crystal	space group	functional	remark	result	experiment
thorium oxytelluride	#129	vdW-DF2	it relaxed far from the starting structure	unit-cell parameter a 4.131 Å; unit-cell edge length c 9.359 Å	a = 4.12, c = 7.56 Å (PbFCl type, X-ray diffraction)
FeTe₂O₅Br	#14	GGA-PBEsol	-	formation enthalpy -1.00 eV/atom	-